Calculated properties

Task: estimate the LC-ωPBE result for a near-interface Si dangling bond with three O neighbours in SiO2/Si(001) (model 2) (2.6 Å into the amorphous SiO2 from interface 1, total charge 0, reaction: Si• + NH3 → Si-NH2 + H) (remark: one path at one site in one model; the released atom ends up bonded, not free; an end point may not be fully relaxed; not checked against measurements).
Answer: energy of the initial state with respect to the neutral dangling bond plus free NH3 0.53 eV

Task: estimate the HSE06 hybrid DFT result for a C dangling bond on a top-layer C_Si antisite back-bonded to three C atoms near the polar-face SiO2/4H-SiC interface (model 4) (0.9 Å into the 4H-SiC from interface 1, the Si face, (0001), of 4H-SiC against SiO2, total charge 0, reaction: among the atoms of C• + NH3, a step that breaks Si-N and forms C-N) (remark: one path at one site in one model; not checked against measurements).
Answer: energy of the initial state with respect to the neutral dangling bond plus free NH3 0.49 eV